Simulation summary

C<sub>20</sub>H<sub>14</sub>CuN<sub>10</sub>O<sub>14</sub>S<sub>4</sub> (No. 2) was studied in r2SCAN+rVV10, where its effective mass of electrons at an angle of 10° to [01−1] equals 9.9 m0 and its effective mass m<sub>n</sub>* for electrons 6° away from the a axis equals 50 m0.